Computed values

Q: What does r2SCAN+rVV10 give for SiH4 on AlN(10-10) with full OH coverage of the top Al atoms and full H coverage of the top N atoms (one per atom) (adsorbed without dissociation, 1.08/nm²) (remark: the surface is metastable, as it has a lower form)?
A: The closest nonbonded contact between adsorbate Si and surface O is 3.25 angstrom and the maximum adsorption-induced Si–H bond length change is 0.002 angstrom.

Q: What does r2SCAN+rVV10 give for SiH4(ads) on dehydrated amorphous SiO2, 1.4 free OH per 100 Å², strained Si exposed (adsorbed without dissociation, 0.69/nm²) (remark: one small patch, and a learned potential made the glass; the surface is metastable, as it has a lower form; at best metastable, as a reacted form is lower in r2SCAN+rVV10)?
A: The closest nonbonded contact between adsorbate Si and surface O is 3.11 angstrom and the maximum adsorption-induced Si–H bond length change is 0.006 angstrom.

Task: estimate the r2SCAN+rVV10 result for SiH4 adsorbate on TiN(111) with a mixed O/O-H termination (2:1) that completely fills the next-layer N sites (adsorbed without dissociation, 1.08/nm²) (remark: an idealized termination).
Answer: closest nonbonded contact between adsorbate Si and surface O 2.93 angstrom and maximum adsorption-induced Si–H bond length change 0.005 angstrom

Task: estimate the r2SCAN+rVV10 result for SiH4 on hydroxylated rutile SnO2 (110) with 4.7 on-top OH and 4.7 bridging OH groups per nm² (adsorbed without dissociation, 0.78/nm²).
Answer: closest nonbonded contact between adsorbate Si and surface O 3.11 angstrom and maximum adsorption-induced Si–H bond length change 0.003 angstrom